Formula; Space group; Functional; net magnetic moment μ [μB/atom]
Ga2GeSe; I-42d; r²SCAN; 0.0